Calculated properties

r2SCAN+DMFT at 600 K with no U on the anions run on TiOF in P42/m, double counting: following, bands: r2scan, kelvin: 600, wavelength: 5000 finished: R(5000 nm) from DMFT = 12 %, optical absorption coefficient α at λ = 5000 nm (DMFT) = 0.0 per μm, photon energy at which an insulator's DMFT absorption coefficient reaches 5 μm⁻¹ = 1.5 eV, fraction of incident solar energy absorbed by the 200 nm insulating layer in DMFT = 47 %